monoclinic Au1 Ga1 S1 Te1 (space group Pm)
functional: PBE
Au-site bond length averaged over the 4 nearest neighbours: 2.757 Å